orthorhombic SnInNa2 (No. 47), wavelength: 633, thickness: 10 by PBEsol, for the best-conducting or the mean polarisation => energy of the lowest plasmon for the best-conducting or the mean polarisation 10.61 eV
tetragonal InZn2Y2 (No. 127), wavelength: 300, thickness: 10 by PBE, for the best-conducting or the mean polarisation => energy of the lowest plasmon for the best-conducting or the mean polarisation 12.34 eV
tetragonal Ga2MgY2 (No. 127) by r2SCAN, for the best-conducting or the mean polarisation => energy of the lowest plasmon for the best-conducting or the mean polarisation 13.33 eV
tetragonal Ga3CuCa (No. 107) by r2SCAN, for the best-conducting or the mean polarisation (remark: above a zero of ε1 at 1.58 eV that is too damped to count) => energy of the lowest plasmon for the best-conducting or the mean polarisation 13.33 eV
trigonal BeThSiC2 (No. 156), wavelength: 633, thickness: 10 by r2SCAN, for the best-conducting or the mean polarisation => energy of the lowest plasmon for the best-conducting or the mean polarisation 18.07 eV
InZr2C MAX phase by r2SCAN, for the best-conducting or the mean polarisation => energy of the lowest plasmon for the best-conducting or the mean polarisation 15.54 eV
Li2Sb (Fm-3m) by r2SCAN, for the best-conducting or the mean polarisation => energy of the lowest plasmon for the best-conducting or the mean polarisation 2.46 eV
CaB2 (P6/mmm) by r2SCAN, for the best-conducting or the mean polarisation => energy of the lowest plasmon for the best-conducting or the mean polarisation 3.62 eV
monoclinic Ni2SiP3 (No. 4), wavelength: 633, thickness: 10 by PBEsol, for the best-conducting or the mean polarisation (remark: above a zero of ε1 at 0.91 eV that is too damped to count) => energy of the lowest plasmon for the best-conducting or the mean polarisation 20.95 eV
Ti4AlSiC2 (P-6m2), wavelength: 532, thickness: 10 by PBEsol, for the best-conducting or the mean polarisation => energy of the lowest plasmon for the best-conducting or the mean polarisation 16.63 eV
monoclinic Mo3TaTiS10 (No. 8), wavelength: 633, thickness: 10 by r2SCAN, for the best-conducting or the mean polarisation (remark: above a zero of ε1 at 0.14 eV that is too damped to count) => energy of the lowest plasmon for the best-conducting or the mean polarisation 21.85 eV
Lu2CoBe2B6 (Cmmm) by r2SCAN, for the best-conducting or the mean polarisation => energy of the lowest plasmon for the best-conducting or the mean polarisation 19.90 eV
Sc2Ru2Rh4C (I4/mmm) by r2SCAN, for the best-conducting or the mean polarisation => energy of the lowest plasmon for the best-conducting or the mean polarisation 10.05 eV
tetragonal Cu6Li3Cl5 (No. 123) by r2SCAN, for the best-conducting or the mean polarisation (remark: above a zero of ε1 at 1.26 eV that is too damped to count) => energy of the lowest plasmon for the best-conducting or the mean polarisation 17.55 eV
Pd2TlIn (Fm-3m) by r2SCAN, for the best-conducting or the mean polarisation => energy of the lowest plasmon for the best-conducting or the mean polarisation 11.00 eV
orthorhombic Bi4PbHg3Li2 (No. 47) by r2SCAN+rVV10, for the best-conducting or the mean polarisation (remark: above a zero of ε1 at 5.41 eV that is too damped to count) => energy of the lowest plasmon for the best-conducting or the mean polarisation 12.26 eV
orthorhombic PbSr2Si2 (No. 65) by r2SCAN, for the best-conducting or the mean polarisation (remark: above a zero of ε1 at 1.90 eV that is too damped to count) => energy of the lowest plasmon for the best-conducting or the mean polarisation 12.44 eV
tetragonal Nb5Sb4 (No. 87) by r2SCAN, for the best-conducting or the mean polarisation => energy of the lowest plasmon for the best-conducting or the mean polarisation 18.82 eV
ZnC2 (P-3m1), wavelength: 633, thickness: 10 by r2SCAN, for the best-conducting or the mean polarisation => energy of the lowest plasmon for the best-conducting or the mean polarisation 8.27 eV
Na3Cu4Se4 (P2/m) by r2SCAN+rVV10, for the best-conducting or the mean polarisation => energy of the lowest plasmon for the best-conducting or the mean polarisation 1.60 eV
tetragonal Pt2Si by r2SCAN, for the best-conducting or the mean polarisation => energy of the lowest plasmon for the best-conducting or the mean polarisation 22.34 eV
hexagonal ZnSrSi (No. 194) by r2SCAN, for the best-conducting or the mean polarisation (remark: above a zero of ε1 at 0.56 eV that is too damped to count) => energy of the lowest plasmon for the best-conducting or the mean polarisation 12.08 eV
1T-PdSe2 (No. 164), wavelength: 633, thickness: 10 by r2SCAN, for the best-conducting or the mean polarisation => energy of the lowest plasmon for the best-conducting or the mean polarisation 5.71 eV
tetragonal Al2Ga2Sr (No. 139) by r2SCAN+rVV10, for the best-conducting or the mean polarisation => energy of the lowest plasmon for the best-conducting or the mean polarisation 13.39 eV